First-principles data

monoclinic NaCrO(AsO4) (C2/c) was studied in r2SCANh (remark: the magnetic order is undecided), where its magnetic moment equals 0.25 μB per atom.